formula	symmetry	system	functional	remark	E$_{surf}$ [J m-2]
SrHf(AsO4)2	C2/m	(101) surface	r2SCAN	-	0.63
Hg2Cd2TeSe3	C2	(20-1) surface	r²SCAN+rVV10	-	0.36
Mg$_5$Sn$_3$Si$_2$P$_{10}$(310) slab	I$\bar{4}$, #82	-	r²SCAN+rVV10	-	0.95
In$_7$SnCAs$_7$S$_{32}$(1$\bar{1}$1) slab	P1, #1	-	r²SCAN+rVV10	may be polar	0.48